Computed values

Formula & Space group & System & Method & Remark & Result \\
\hline
trigonal Sn2VMo2Te10 & P-3m1 & - & DFT-LDA & - & total magnetic moment per atom 0.08 μB per atom \\
tetragonal Pd5Cu3 & P4/mmm & - & r2SCAN+SOC & - & atomic volume 13.7 A^3/atom \\
monoclinic Ni3Ag2Al & C2/m & - & PBEsol+DMFT & - & computed band gap Eg 0.00 eV \\
orthorhombic MnCoPt6Ni & Fmm2 & - & hybrid DFT (HSE06) & - & total magnetic moment per atom 0.98 μB per atom \\
NbSn & Pm-3m & - & r2SCAN+rVV10 & - & computed band gap Eg 0.00 eV \\
tetragonal Pt2Cu3Al5 & P4/mmm & uniaxial [110] strain of +2.4% & MACE-MPA-0 (machine-learned potential) & - & atomic volume 13.9 A^3/atom \\
SnZnHf2O6 & R3 & - & rev-vdW-DF2 & - & me* 1.27 m₀ \\
monoclinic Lu2C2N4O & C2/c & -1% isotropic strain within the (001) plane & PET-OMAD-S (machine-learned potential) & - & atomic volume 11.0 A^3/atom \\
monoclinic Cd5Mg3S7Te & Cm & - & DFT (PBEsol) & - & me* 0.17 m₀ \\
monoclinic Na2Li2HfS2O2 & C2/m & - & TASK & - & me* 1.62 m₀ \\
rhombohedral perovskite LaGaO3 & - & [0001], [1-100] shear strain component = +3.6% & DFT (PBEsol) & - & me* 0.47 m₀ \\
orthorhombic NiAg2Cu5 & Pmmm & - & PET-OMat-S (machine-learned potential) & without LO-TO splitting & highest phonon wavenumber at q = 0 (without LO–TO splitting) 248 cm^-1 \\
Na4KI5 & R-3m & on the lattice of Na4AgI5 & hybrid DFT (HSE06) & - & computed band gap Eg 4.86 eV \\
ZrTi3O8 & Pm & +2.4% uniaxial strain along [010] & WC & - & computed smallest valence-to-conduction band gap at the same k-point 2.521 eV \\
Mn2RuAuSb2 & P-4m2 & +3% uniaxial strain along [110] & rMS-RPBEl & - & atomic volume 20.2 A^3/atom \\
cubic TiTa3 & Fm-3m & - & hybrid DFT (HSE06) & - & bulk modulus B 178 GPa \\